Calculated properties

Compound; Space group; Method; Remark; ΔH_f [eV/atom]
Zr2TiRh3; Immm, No. 71; BEEF-vdW; doubtful: it includes the strain energy of another functional's geometry; -0.80